Computed values

At the r²SCAN level, tetragonal Ag₂AuVSe₄ (No. 111) (remark: doubtful: two programs disagree under PBEsol) shows a cell volume per atom of 28.5 Å^3/atom.

At the HSE06 level, monoclinic K₂CdSbH(100) surface (No. 11) (14.1 Å thick film) shows a calculated minimum direct energy gap of 1.281 eV.

At the GGA-PBEsol level, cubic Cu₃Sn(111) surface (No. 221) (6.6 Å thick film) shows a surface formation energy of 0.91 J/m².

At the LDA level, tetragonal Rh₄PtGa₅ (No. 123) shows a calculated VBM–CBM gap of 0.00 eV.